First-principles data

According to PBEsol, the band of the torsion of OH bonded to Si (mixed with the bend of OH bonded to Ta; the higher in wavenumber of 2 such; one mode per cell) at the reacting site before the step Ta-O-H* + HfCl4 → Ta-O-HfCl3* + HCl (earlier: TaCl5 binds at O-H and loses Cl as HCl, then H2O replaces the grafted group's Cl with OH, releasing HCl (four times)) on alpha-cristobalite SiO<sub>2</sub> (101) surface carrying 4.9 × 10¹⁴ single silanols/cm² (A<sub>cell</sub> = 1.6 nm²) (remark: such values missed their lab check in r2SCAN+rVV10) has a band position (harmonic approximation) of 1037 1/cm.